Calculated properties

- AlCpI2 adsorbed on Al-terminated NiAl(100): r2SCAN+rVV10//rev-vdW-DF2 (remark: the same calculation in rev-vdW-DF2 missed its lab check on binding energies; an adsorbate's ring lies on the surface, and has nearly left its metal) ΔG of adsorption at 200 °C and a pressure of 10 Pa, harmonic adsorbate model -2.01 eV, ΔG of adsorption at 300 °C and a pressure of 10 Pa, harmonic adsorbate model -1.69 eV, ΔG of adsorption at 400 °C and a pressure of 10 Pa, harmonic adsorbate model -1.37 eV